Calculated properties

At the r²SCAN+rVV10 level, Sr2HgSn (space group #225) shows an E_f of -0.8 eV atom⁻¹.

According to r²SCAN, CuBe2GaSe4 (space group I-4) has an E_f of -0.7 eV atom⁻¹.

At the r²SCAN level, KLiHfTe3 (space group #11) shows an E_f of -1.2 eV atom⁻¹.

At the r²SCAN level, BaSnGe4 (space group #191) shows an E_f of -0.1 eV atom⁻¹.

At the PBE level, YBiSe (space group #129) shows an E_f of -1.2 eV atom⁻¹.

At the r²SCAN level, HgCdTi2O6 (space group #31) shows an E_f of -2.3 eV atom⁻¹.

According to r²SCAN+rVV10, Nb2Au3Cd2 (space group #139) has an E_f of -0.1 eV atom⁻¹.

At the r²SCAN+D4 level, Hg3BrF5 (space group #8) shows an E_f of -1.4 eV atom⁻¹.

At the r²SCAN level, LiCu2TaTe4 (space group #111) shows an E_f of -0.5 eV atom⁻¹.

According to r²SCAN+rVV10, Hf2CoIrBi2 (space group #122) has an E_f of -0.5 eV atom⁻¹.

At the r²SCAN+rVV10 level, Ca3AsN (space group Pnma) shows an E_f of -1.2 eV atom⁻¹.

At the r²SCAN level, Ca2La2O(BO3)2F2 (space group #189) shows an E_f of -3.5 eV atom⁻¹.

According to r²SCAN, rock-salt ThC (space group Fm-3m) has an E_f of -0.4 eV atom⁻¹. In the lab, it shows a formation enthalpy of -29.6 kcal/mol (298.15 K, combustion calorimetry).

At the r²SCAN level, Cs2SnF6 (space group Fm-3m) shows an E_f of -3.0 eV atom⁻¹.

At the r²SCAN level, tungsten oxytribromide (space group #14) shows an E_f of -1.1 eV atom⁻¹. Experiment gives WOBr3 (phase not stated) a formation enthalpy of -527 kJ/mol (single crystal).

At the PBEsol level, LiScPdPt (space group #216) shows an E_f of -0.8 eV atom⁻¹.

According to r²SCAN+rVV10, TiS (space group P63/mmc) has an E_f of -1.6 eV atom⁻¹. Experimentally, it has a formation enthalpy of -65 kcal/mol, or -1.41 eV/atom (298 K).

At the LDA level, Mg2SnS4 (space group #139) shows an E_f of -0.9 eV atom⁻¹.

According to PBEsol, LuRh3 (space group #221) has an E_f of -0.5 eV atom⁻¹.

According to r²SCAN+rVV10, CsAlTe2 (space group #15) has an E_f of -1.0 eV atom⁻¹.

At the PBEsol level, Li2InPb (space group #123) shows an E_f of -0.3 eV atom⁻¹.

According to r²SCAN, LaBN2 (space group Cmc21) has an E_f of -1.5 eV atom⁻¹.

According to PBEsol, Ba5Nb2Pd4 (space group #123) has an E_f of -0.2 eV atom⁻¹.

According to r²SCAN, defect chalcopyrite zinc indium selenide has an E_f of -0.8 eV atom⁻¹.